Simulation summary

| crystal | space group | system | functional | remark | result |
|---|---|---|---|---|---|
| m-HfO2 | - | lithium in an interstitial position adjacent to aluminum substituting for hafnium (Li_i–Al_Hf), charge +1, spin 1/2, about C1 symmetry, nucleus: O with 3 Hf at 2.05 to 2.12 Å, 4.93 Å from the atom with the most spin | r2SCAN on HSE06 geometries | - | integrated spin magnetization in the atom's Voronoi volume 0.017 electrons |
| gaseous SiCl2(SMe2) | - | name: dichloro(dimethyl sulfide)silicon | binary-encounter-Bethe (BEB) theory on G0W0 levels//ωB97X-D3(BJ) | not checked against measurements | total ionisation cross section σ_ion for 70 eV electrons 20.9 Å²; total ionisation cross section σ_ion for 100 eV electrons 19.7 Å²; total ionisation cross section σ_ion for 200 eV electrons 14.9 Å²; total ionisation cross section σ_ion for 500 eV electrons 8.44 Å²; total ionisation cross section σ_ion for 1000 eV electrons 5.03 Å² |
| 2H-MoS2 | P63/mmc | F on S's site next to Nb on Mo's site, 2H polytype, at the measured lattice, charge 0 | DFT (r2SCAN) | such values missed their lab check, which had only other elements | initial-state Mo 3d core-level binding energy shift relative to the pristine crystal for an atom 4.1 Å from the defect center -0.11 eV; S 2p core-electron binding energy shift ΔCEBE referenced to defect-free bulk (initial-state model, mean of 2 atoms at a distance of 4.1 Å from the defect centre) 0.07 eV; initial-state S 2p core-level binding energy shift relative to the pristine crystal for an atom 4.5 Å from the defect center 0.15 eV |
| amorphous indium gallium zinc oxide with an atomic ratio of In:Ga:Zn = 5:1:3 | - | Zn atom (bonded to 5 O; 3.13 Å from the defect) at an O vacancy holding one H (charge -1; as H on metal; the missing O was bonded to 1 In, 1 Ga and 1 Zn; nearest metals Zn at 1.5 Å, In at 2.1 Å, Ga at 2.5 Å, Zn at 3.3 Å and Zn at 3.4 Å) | LAK on r2SCAN geometries | such values missed their lab check; a learned potential made the glass; it may ionize in a larger cell; metals trap two of the electrons, and in HSE06 such forms are almost never as stable as charge +1 | ⁶⁷Zn C_Q 20.2 MHz |
| 4H-SiC | P63mc | scandium substituting for silicon adjacent to chlorine substituting for carbon (Sc_Si–Cl_C), 4H polytype, charge -1, spin 1/2, on the hexagonal site of C and the quasi-cubic site of Si, about C1 symmetry, nucleus: C with 4 Si at 1.86 to 1.90 Å, 4.37 Å from the atom with the most spin | hybrid DFT (HSE06) | - | ¹³C isotropic hyperfine parameter a_iso 29.3 MHz; ¹³C anisotropic hyperfine parameter b (A∥ = a + 2b) 0.93 MHz; integrated spin magnetization in the atom's Voronoi volume 0.013 electrons; atomic s spin population ρs (PAW sphere) 0.004 electrons; p-orbital spin population in the atom's PAW sphere 0.004 electrons |
| the aqueous conversion of [Pb(C3H2O4)(OH)(H2O)2]⁻ (distorted seesaw, singlet, ligand bound by 1 carboxyl O) to [Pb(C3H2O4)(OH)(H2O)]⁻ (trigonal pyramidal, singlet, ligand bound by 1 carboxyl O) | - | balanced by liquid water; ligand, in any protonation state: malonate | LC-ωPBE-D3(BJ)/SMD//B3LYP-D4 with no outer waters | not checked against measurements | standard Gibbs free energy change at 25 °C -3.3 kJ/mol |
| bixbyite In2O3 | Ia-3 | Zr on In's site next to interstitial O, charge 0, spin 1/2, on the In site with 6 O at a mean 2.19 Å, about C1 symmetry, nucleus: In with 6 O at 2.12 to 2.27 Å, 2.59 Å from the atom with the most spin | r2SCAN on HSE06 geometries | this charge is never the stable one; the isotropic part lacks core polarization | ¹¹⁵In isotropic hyperfine constant -81.5 MHz; anisotropic ¹¹⁵In hyperfine interaction constant b (A∥ = a + 2b) 2.42 MHz |
| Ag_2/SiO2(101) (α-cristobalite, 2.4 OSiMe3 nm⁻², 2.4 OH nm⁻²) | - | most favorable adsorption geometry found, cluster unreacted with the surface | DFT (PBEsol) | the same calculation in r2SCAN+rVV10 missed its lab check; an atom lies within the surface; may include a change of the surface itself; the flat form isn't level | island binding energy per atom with respect to well-separated adatoms (> 0 if bound) 1.08 eV; detachment energy of one atom to an isolated adatom 2.15 eV |
| amorphous indium gallium zinc oxide with an atomic ratio of In:Ga:Zn = 1:4:1 | - | O atom (neighbours Ga at 1.80 Å (which has 4 O), Ga at 1.94 Å (4 O), Zn at 1.97 Å (5 O)), pristine structure from quench run 2, 1 eV line broadening, absolute energy scale set by the measured peak of ZnO | LAK with a full core hole on r2SCAN geometries | such values missed their lab check; a learned potential made the glass | onset energy of the oxygen K-edge NEXAFS spectrum at the 0.25 Mb level 532.36 eV; O K-edge absorption centroid position in the 528–548 eV window 539.02 eV; 1st peak energy in O K-XANES (of 3 peaks) 534.4 eV; O K-edge absorption peak energy (2nd of 3 peaks) 539.4 eV; position of the 3rd of 3 oxygen K-edge X-ray absorption peaks 546.7 eV |
| amorphous Ga-Zn oxide (Ga:Zn = 2:1) | - | Ga atom (with a share of the trapped electrons; neighbours O at 1.87, 1.91 and 1.91 Å; nearest metal Ga at 2.52 Å; 2.47 Å from the defect) at interstitial H (charge -1; as a hydroxyl; nearest metals Zn at 2.3 Å, Ga at 2.5 Å, Ga at 3.1 Å, Zn at 3.4 Å and Ga at 3.4 Å) | HSE06 on r2SCAN geometries | such values missed their lab check; a learned potential made the glass; metals trap two of the electrons | ⁷¹Ga C_Q -17.7 MHz; EFG tensor asymmetry 0.56 |
| Sn-for-W substitution in amorphous Ta40W35Si25 | - | averaged over the different sites | PBEsol on r2SCAN geometries | not checked against measurements; a learned potential made the glass; only 1 site gave a value; sites were chosen for an easy hop of the host's atom | binding energy of the solute–V_W pair at neighbouring sites (positive = bound) 0.15 eV; hopping barrier to a neighbouring vacant W site 1.04 eV; difference in vacancy-mediated diffusion activation energy from W self-diffusion, taken as barrier difference less vacancy binding energy -1.84 eV |
| zinc-blende GaAs | F-43m | nitrogen substituting for arsenic adjacent to a gallium-on-arsenic antisite (N_As–Ga_As), charge 0, spin 1, about Cs symmetry, nucleus: Ga with 3 As at 2.44 to 2.45 Å and 1 Ga at 2.59 Å, 2.59 Å from the atom with the most spin, mean of 2 alike | hybrid DFT (HSE06) | the ground state is unsure; the isotropic part lacks core polarization | ⁶⁹Ga isotropic hyperfine coupling 170 MHz; Ga-69 dipolar hyperfine constant A_dip (A∥ = A_iso + 2A_dip) 36.2 MHz |
| hydroxylated α-Al2O3(0001) slab carrying 15.3 bridging OH groups per square nanometer of surface | - | C atom (in a molecule with no bond to the surface; bonded to 3 H and C; one of 4 alike) of intact adsorbed Hf(NEtMe)4, θ = 0.73 nm⁻² | r2SCAN ΔSCF on r2SCAN+rVV10 geometries | its lab check passed, but had no case like this | binding energy Eb of the carbon 1s level with respect to the vacuum level of the surface without adsorbates (calibrated to one measured line) 289.71 eV |
| Si/Ti-terminated Ti5Si3(0001) with adsorbed SiF2I2 | - | - | detailed balance with unit sticking on optB88-vdW//rev-vdW-DF2 | the same calculation in rev-vdW-DF2 missed its lab check on binding energies; the program warned about an electronic state; an adsorbate has partly split | log10 of the desorption rate constant in s⁻¹ at 200 °C -10.9; log10 of the desorption rate constant in s⁻¹ at 300 °C -6.0; log10 of the desorption rate constant in s⁻¹ at 400 °C -2.7 |
| InGaZnO4 | P2/m | tin substituting for gallium adjacent to lithium substituting for zinc (Sn_Ga–Li_Zn), Ga and Zn ordered in rows, charge +1, spin 1/2, about C1 symmetry, nucleus: Sn with 5 O at 1.96 to 2.08 Å, part of the defect, 4.14 Å from the atom with the most spin | r2SCAN on HSE06 geometries | - | integrated spin magnetization in the atom's Voronoi volume 0.000 electrons |
| amorphous In-Zn-O with In:Zn = 1:1 | - | O atom (bonded to 4 In; 2.53 Å from the defect) at an O vacancy holding two H (charge 0; as two H on metals; the missing O was bonded to 2 In and 2 Zn; nearest metals Zn at 2.0 Å, In at 2.1 Å, Zn at 2.5 Å, In at 2.7 Å and In at 3.4 Å) | HSE06 on r2SCAN geometries | such values missed their lab check; a learned potential made the glass; the structure isn't a minimum in HSE06 | oxygen-17 quadrupolar coupling C_Q 2.26 MHz |